{"compound": "amorphous phase of In-Ga-Zn-O with 2:3:1 cation stoichiometry", "system": "Ga atom (neighbours O at 1.84, 1.87, 1.88 and 1.88 Å; nearest metal Ga at 3.23 Å; 4.31 Å from the defect) at an O vacancy holding one H (charge 0; as H on metal; the missing O was bonded to 2 In and 2 Ga; nearest metals In at 1.7 Å, Zn at 1.8 Å, Ga at 2.2 Å, Ga at 3.2 Å and Ga at 3.6 Å)", "method": "LAK on r2SCAN geometries", "remark": "not checked against measurements; a learned potential made the glass; it may ionize in a larger cell; the isotropic part lacks core polarization; this form is never the stable one in HSE06", "a_iso for ⁶⁹Ga [MHz]": 102, "⁶⁹Ga hyperfine tensor principal component with the smallest absolute value [MHz]": 99.0, "⁶⁹Ga hyperfine principal value (intermediate in magnitude) [MHz]": 99.0, "principal value of A(⁶⁹Ga) with the largest magnitude [MHz]": 109}
{"compound": "InGaZnO4 in the amorphous phase", "system": "In atom (neighbours O at 2.10, 2.13, 2.15, 2.23, 2.26 and 2.40 Å; nearest metal Zn at 3.07 Å; 4.02 Å from the defect) at an O vacancy holding one H (charge 0; as H on metal; the missing O was bonded to 1 In, 1 Ga and 1 Zn; nearest metals Ga at 1.6 Å, In at 1.8 Å, Ga at 2.6 Å, Ga at 3.5 Å and Ga at 3.6 Å)", "method": "HSE06 on r2SCAN geometries", "remark": "not checked against measurements; a learned potential made the glass; the structure isn't a minimum in HSE06; this method's Ga and In couplings were 30 to 70% too small in two measured radicals; the isotropic part lacks core polarization; this form is never the stable one in HSE06", "isotropic hyperfine interaction with the indium-115 nucleus [MHz]": 56.6, "¹¹⁵In HFCC (smallest-magnitude principal component) [MHz]": 54.7, "intermediate-magnitude principal value of the ¹¹⁵In hyperfine tensor [MHz]": 54.7, "¹¹⁵In HFCC (largest-magnitude principal component) [MHz]": 60.4}
{"compound": "bixbyite In2O3", "space_group": "Ia-3, no. 206", "system": "missing O atom (v(O)), charge +2, atom: In with 5 O at 2.09 to 2.15 Å, 2.4 Å from the defect", "method": "HSE06 ΔSCF on r2SCAN geometries", "remark": "such values missed their lab check, which had only other elements", "In 3d binding energy shift with respect to the corresponding site in the pristine bulk [eV]": 1.16, "In 3d XPS chemical shift vs. the mean of all indium sites in the defect-free crystal [eV]": 1.12}
{"compound": "amorphous phase of In-Ga-Zn-O with 5:1:6 cation stoichiometry", "system": "O atom (bonded to 2 In and 3 Zn; 3.44 Å from the defect) at interstitial H (charge -1; as H on metal; nearest metals In at 1.9 Å, Zn at 1.9 Å, Zn at 3.0 Å, In at 3.1 Å and In at 3.3 Å)", "method": "LAK on r2SCAN geometries", "remark": "such values missed their lab check; a learned potential made the glass; usually not the lowest form at this charge", "¹⁷O quadrupolar coupling constant C_Q [MHz]": 1.53}
{"compound": "twofold-coordinated N with a dangling bond (bonded to two Si) near Si3N4/GaN interfaces on polar GaN faces", "system": "3.3 Å into the amorphous Si3N4 from interface 2, the N face, (000-1), of GaN against Si3N4, total charge 0, reaction: N• + H2 → N-H + H", "method": "HISS", "remark": "one path at one site in one model; the released atom ends up bonded, not free; more than one step, with one saddle converged; not checked against measurements", "apparent reaction barrier measured from the isolated neutral dangling bond and gaseous H2 [eV]": 0.83}
{"compound": "quartz (SiO2)", "space_group": "P3221, no. 154", "system": "Ir interstitial (Ir(i)), net spin 0 μB at charge -1 and 1 μB at charge -2, in a metastable form at charge -2", "method": "HSE06", "remark": "one vibration describes it poorly; such values missed their lab check", "dimensionless Huang–Rhys coupling constant S for the defect relaxing in charge state -1 from its charge -2 geometry": 61, "effective phonon energy ħΩ in charge state -1, along the -1/-2 configuration coordinate [meV]": 22, "effective phonon energy ħΩ in charge state -2, along the -1/-2 configuration coordinate [meV]": 23, "free-to-bound emission linewidth at 0 K (hole capture in charge state -2) [eV]": 0.52}
{"compound": "amorphous In-Ga-Zn oxide (In:Ga:Zn = 3:1:1)", "system": "In atom (neighbours O at 2.10, 2.12, 2.28 and 2.30 Å; nearest metal Ga at 3.22 Å; 2.1 Å from the defect) with the most spin in its sphere at an O vacancy (charge +1; the missing O was bonded to 4 In; nearest metals In at 2.1 Å, In at 2.2 Å, In at 2.6 Å, In at 2.6 Å and In at 3.7 Å)", "method": "r²SCAN", "remark": "not checked against measurements; a learned potential made the glass; the structure isn't a minimum in HSE06; it may ionize in a larger cell; this method's Ga and In couplings were 30 to 70% too small in two measured radicals; the isotropic part lacks core polarization; this form is never the stable one in HSE06", "isotropic hyperfine interaction with the indium-115 nucleus [MHz]": 2393, "¹¹⁵In HFCC (smallest-magnitude principal component) [MHz]": 2339, "intermediate-magnitude principal value of the ¹¹⁵In hyperfine tensor [MHz]": 2346, "¹¹⁵In HFCC (largest-magnitude principal component) [MHz]": 2492}
{"compound": "gas-phase reaction [Ta(OMe)5]2 → 2 Ta(OMe)5", "method": "a collision-limit estimate on ωB97M-V//PBE0-D3(BJ)", "remark": "not checked against measurements", "log10 of an upper bound on the high-pressure rate constant in s⁻¹ at 200 °C": 4.0, "log10 of an upper bound on the high-pressure rate constant in s⁻¹ at 300 °C": 7.0, "log10 of an upper bound on the high-pressure rate constant in s⁻¹ at 400 °C": 9.1}